DFT results

CsTbZnSe3 [No. 63], N_Se center, 4c position, (x, y, z) = (0, 0.95, 0.25), growth chemical potentials minimizing the defect's E_form by r²SCAN+rVV10 with HSE06 band edges (remark: further charges may be stable) -> energy of formation for net charge +1 with the electron chemical potential at the VBM 2.79 eV, energy of formation for net charge 0 with the electron chemical potential at the VBM 2.30 eV, energy of formation for net charge -1 with the electron chemical potential at the VBM 2.75 eV
Ba6Te3SeS2 [No. 12], F_Te center, Wyckoff site 4g, x = 0, y = 0.34, z = 0, growth conditions minimizing the defect's E_form by r²SCAN+rVV10 with HSE06 band edges -> E_form (E_F at midgap) 0.01 eV
Ag2MgGeS4 [No. 82], Ni_Mg center by r²SCAN with HSE06 band edges (remark: further charges may be stable) -> unpaired-spin count for q = +1 3, unpaired-spin count for q = 0 2, unpaired-spin count for q = -1 1
Sr5Sn2P6(010) surface [No. 55], Sr termination above P by r²SCAN+rVV10 -> outward relaxation of surface Sr atoms relative to the slab center -0.04 Å
rock-salt PbS, Ta_i center by HSE06 hybrid DFT (remark: further charges may be stable) -> (5+/4+) thermodynamic transition level above the valence band edge 0.78 eV, (5+/4+) thermodynamic transition level below the conduction band edge 0.03 eV, (4+/3+) thermodynamic transition level above the valence band edge 0.79 eV, (4+/3+) thermodynamic transition level below the conduction band edge 0.02 eV, (3+/2+) thermodynamic transition level above the valence band edge 0.81 eV, (3+/2+) thermodynamic transition level below the conduction band edge 0.00 eV
alpha-Al2O3(0001) surface, Al termination above 3 O, from the bulk band edges by HSE06 hybrid DFT -> ionization energy 7.4 eV
Sr2Ir4InSb3 [P-4m2], (101) surface, ending in IrSb over IrSb and IrSb by r2SCAN meta-GGA -> workfunction 4.9 eV
LiInW2O8(010) surface [No. 15], 4 O termination above In, from the bulk band edges by r2SCAN meta-GGA -> ionization energy 7.6 eV
Pd2MnIn(100) surface [No. 225], MnIn termination above 2 Pd by r2SCAN meta-GGA -> workfunction 3.9 eV
ordered Ge0.25Si0.75 [No. 115], C_Ge center, growth conditions most conducive to defect formation by r²SCAN with HSE06 band edges -> E_form (E_F at midgap) 2.08 eV
anatase TiO2 [No. 141], Sn–vacancy pair moving on the Ti sublattice, q = -4 by HSE06 hybrid DFT (remark: The r2SCAN search in 96 sites also met a path whose top is at only about 2.1 eV) -> migration barrier for 3D diffusion 2.62 eV, highest saddle-point energy for solute jumps 2.77 eV
Sc4SeS2(0001) surface [No. 166], Sc termination above S by r2SCAN meta-GGA -> workfunction 4.0 eV
ErBi2O4Cl [No. 123], Cr_Er center, growth conditions most conducive to defect formation by r²SCAN with HSE06 band edges -> E_form (E_F at midgap) 1.58 eV
Ba2GeSe2S2(001) surface [No. 11], Ba termination above S, from the bulk band edges by r²SCAN+rVV10 -> E_vac − E_CBM 2.3 eV
SrFe(PO4)F2 [P21/c], (010) surface, ending in O over Sr by r²SCAN+U -> theoretical E_g,surf 2.21 eV
bixbyite In2O3, K interstitial migration, q = +1 by HSE06 hybrid DFT (remark: this method missed its lab check) -> activation energy for 3D migration 1.90 eV
Ba3Sc2O7(103) surface [No. 139], O termination above ScO by r2SCAN meta-GGA -> workfunction 5.3 eV
ordered Hg0.2Cd0.8Se(11-20) surface [No. 160], HgCd4Se5 termination above HgCd4Se5, from the bulk band edges by HSE06 hybrid DFT -> E_vac − E_CBM 5.1 eV
tetragonal Mg2TiO4, O_i center by r²SCAN with HSE06 band edges (remark: further charges may be stable) -> ZPL energy for hole capture by the -2 charge state 3.50 eV, E_rel (h⁺ capture at q = -2) 1.35 eV, avg. phonon energy (h⁺ capture at q = -2) 65 meV, lower bound on the Huang–Rhys factor S for hole capture in charge state -2 21.0, classical barrier for nonradiative hole capture in charge state -2 0.85 eV, photoluminescence peak energy for radiative recombination of a valence-band hole with the defect in charge state -2 2.15 eV
FePSe(001) surface [No. 14], P termination above Se by r2SCAN meta-GGA -> outward relaxation of surface P atoms relative to the slab center -0.41 Å
Cd2GeSiAs4 [No. 82], Li_Cd center, Wyckoff position 2c at (0, 0.5, 0.25) by HSE06 hybrid DFT -> acceptor ionization energy (0/−) 0.02 eV, (0/−) thermodynamic transition level below the conduction band edge 0.99 eV
Mg3TeSe2 [Cc], interstitial Te by r²SCAN+rVV10 with HSE06 band edges -> emission FWHM at 300 K for electron capture in charge state +2 0.49 eV
ZnxGe1−xTe (x = 0.943) [No. 216], random-alloy phase by r²SCAN+rVV10 -> heat of formation -0.5 eV atom⁻¹
RuAl1−xHfx (x = 0.5) [No. 221], random-alloy phase by r2SCAN meta-GGA -> mean nearest-neighbor Ru–Al bond distance 2.67 Å, mean nearest-neighbor Ru–Hf bond distance 2.72 Å
zinc-blende CdSe(110) surface, CdSe termination above CdSe, from the bulk band edges by HSE06 hybrid DFT -> ionization energy 6.3 eV; vs expt.: CdSe (wurtzite, P63mc): ionisation energy = 6.62 eV ((110) face, photothreshold)
Ag2MgSnSe4 [I-42m], (103) surface, ending in Ag over Se and Mg, from the bulk band edges by HSE06 hybrid DFT -> E_vac − E_CBM 4.9 eV
CdGeAsP(001) surface [No. 24], half a layer of As termination above CdGe by r2SCAN meta-GGA -> outward relaxation of surface As atoms relative to the slab center 0.13 Å
InGaZnO4 [No. 10], (Sn_Ga–V_Ga) defect complex, long-range-ordered alloy by r2SCAN meta-GGA (remark: v_Ga can rearrange into a lower defect) -> E_b (> 0 is attractive) for Sn_Ga[+] + V_Ga[3−] → (Sn_Ga–V_Ga)[2−] 1.42 eV
Bi2O(SO4)2 [No. 2], V_S[0] center, 2i site at (0.34, 0.08, 0.58), S-rich conditions by r2SCAN meta-GGA -> ΔE_f without atomic relaxation 14.81 eV, ΔM_net 2 μB
KScO2 [No. 166], K_i center by r²SCAN with HSE06 band edges (remark: further charges may be stable) -> donor ionization energy (+/0) 0.49 eV
ordered Cd0.5Zn0.5Se [No. 8], N_Se center, 2a (0.67, 0, 0.53), allowed μ_i giving the lowest defect ΔH_f by r²SCAN+rVV10 with HSE06 band edges -> E_form (E_F at midgap) 2.27 eV
MnCu4In(10-11) surface [No. 186], half a layer of Cu termination above 2 Cu and Mn by r2SCAN meta-GGA -> workfunction 4.4 eV